monoclinic LaSbP2 in Cm, monoclinic / HSE06 hybrid DFT / computed energy gap 0.00 eV
monoclinic Ca2ZnCdAs2 in P2/m, monoclinic / r²SCAN0 / computed energy gap 1.79 eV
tetragonal GaBi2 in I4/mmm, tetragonal / HSE06 hybrid DFT / computed energy gap 0.00 eV
monoclinic Ca2BiSb2 in C2/m, monoclinic / r2SCAN meta-GGA / computed energy gap 0.00 eV
VNbO4 in C2/m / HSE06 hybrid DFT / computed energy gap 2.67 eV
monoclinic Na10LiCuAs4 in P2/m, monoclinic / HSE06 hybrid DFT / computed energy gap 0.77 eV
ZrPd2Cu, thin (100)-oriented layer, about 8 Å thick ({110} on the underlying tetragonal axes), with Ag for the outermost Cu / DFT (PBEsol) / computed energy gap 0.00 eV
monoclinic CaY3Bi4 in P2/c, monoclinic, (110) slab, 11.2 Å film / r²SCAN+SOC / computed energy gap 0.00 eV